formula	symmetry	case	functional	remark	result
NiPtW	I4mm	(100) face, slab thickness = 5.4 Å	vdW-DF-cx	-	density of states N(E) averaged over approximately EF ± 0.2 eV 1.136 states/eV per atom
AlPd2LaMg	P4/nmm	(100) face, slab thickness = 12.8 Å	DFT (PBEsol)	-	density of states N(E) averaged over approximately EF ± 0.2 eV 0.637 states/eV per atom
ScNbRuRh	F-43m	(110) surface, 6.7 Å film	HSE06 hybrid DFT	-	density of states N(E) averaged over approximately EF ± 0.2 eV 0.416 states/eV per atom
Zn2CuBa	R3m	(11-20) face, slab thickness = 4.3 Å	DFT (PBEsol)	-	density of states N(E) averaged over approximately EF ± 0.2 eV 0.897 states/eV per atom
Zr4GeC2As	-	(11-20) surface slab, ~8 Å thick, outermost Zr replaced by Ti	r2SCAN meta-GGA	-	density of states N(E) averaged over approximately EF ± 0.2 eV 0.336 states/eV per atom; spin polarization ratio near the Fermi energy 8.47 %; largest on-site spin moment 0.303 Bohr magnetons
BaIrPdIn2	P4/nmm	(100) surface, 9.3 Å film	HSE06 hybrid DFT	-	density of states N(E) averaged over approximately EF ± 0.2 eV 0.431 states/eV per atom
Ga2CoIr	P4/mmm	(110) face, slab thickness = 6.3 Å	DFT (PBEsol)	-	density of states N(E) averaged over approximately EF ± 0.2 eV 0.743 states/eV per atom; spin polarization ratio near the Fermi energy -22.91 %; largest on-site spin moment 0.445 Bohr magnetons
NbCu2	-	(110) film, about 10 Å thick ({100} on the underlying cubic axes), with Ag for the outermost Cu	DFT (PBEsol)	-	density of states N(E) averaged over approximately EF ± 0.2 eV 0.736 states/eV per atom
CuAuSrSi2	I-4m2	-	vdW-DF3-opt2	-	density of states N(E) averaged over approximately EF ± 0.2 eV 0.314 states/eV per atom
GaCu2Y3Mg3	P-62m	(10-10) face, slab thickness = 12.9 Å	r2SCAN meta-GGA	-	density of states N(E) averaged over approximately EF ± 0.2 eV 0.689 states/eV per atom
ZnCaBa	P4/nmm	(110) face, slab thickness = 5.4 Å	r²SCAN+SOC	-	density of states N(E) averaged over approximately EF ± 0.2 eV 1.044 states/eV per atom
Pd5V	Cmmm	(010) face, slab thickness = 22.8 Å	HSE06 hybrid DFT	-	density of states N(E) averaged over approximately EF ± 0.2 eV 0.481 states/eV per atom; spin polarization ratio near the Fermi energy 37.30 %; largest on-site spin moment 1.987 Bohr magnetons
Al3Cu2Ni	P4/mmm	(101) face, slab thickness = 11.2 Å	vdW-DF3-opt1	-	density of states N(E) averaged over approximately EF ± 0.2 eV 0.340 states/eV per atom
ZnNiIrTa	I-4m2	(100) face, slab thickness = 3.9 Å	MVS	-	density of states N(E) averaged over approximately EF ± 0.2 eV 0.434 states/eV per atom
UAsS	P4/nmm	(001) face, slab thickness = 7.9 Å	r2SCAN meta-GGA	-	density of states N(E) averaged over approximately EF ± 0.2 eV 0.713 states/eV per atom; spin polarization ratio near the Fermi energy 83.69 %; largest on-site spin moment 2.540 Bohr magnetons
LaRu	P63/mmc	(11-20) surface, 7.3 Å film	rev-vdW-DF2	-	density of states N(E) averaged over approximately EF ± 0.2 eV 0.758 states/eV per atom
CoFe2Mn	-	(11-20) surface slab, ~7 Å thick, outermost Mn replaced by Re	DFT (PBEsol)	doubtful	density of states N(E) averaged over approximately EF ± 0.2 eV 1.264 states/eV per atom; spin polarization ratio near the Fermi energy -2.34 %; largest on-site spin moment 2.508 Bohr magnetons
Cu9Ag	C2/m	(010) face, slab thickness = 7.2 Å	HISS	doubtful	density of states N(E) averaged over approximately EF ± 0.2 eV 0.230 states/eV per atom
TaHf2Se4Te2	C2/m	atomically thin sheet, layer count 1	SCAN+rVV10	-	density of states N(E) averaged over approximately EF ± 0.2 eV 0.363 states/eV per atom
Rh2KP2	I4/mmm	(100) face, slab thickness = 3.9 Å	MS-B86bl	-	density of states N(E) averaged over approximately EF ± 0.2 eV 0.864 states/eV per atom
Nb5Ni	-	(010) film, about 13 Å thick ({110} on the underlying cubic axes)	HISS+SOC	-	density of states N(E) averaged over approximately EF ± 0.2 eV 0.866 states/eV per atom
Ga2CuPdCa	I-4m2	(100) face, slab thickness = 8.5 Å	DFT (PBEsol)	doubtful	density of states N(E) averaged over approximately EF ± 0.2 eV 0.463 states/eV per atom
Sn2ZnNiPt2La3	Amm2	-	r²SCAN+rVV10	-	density of states N(E) averaged over approximately EF ± 0.2 eV 0.598 states/eV per atom
Zn2Ca3Ge4	C2/m	-	vdW-DF3-opt1	-	density of states N(E) averaged over approximately EF ± 0.2 eV 0.209 states/eV per atom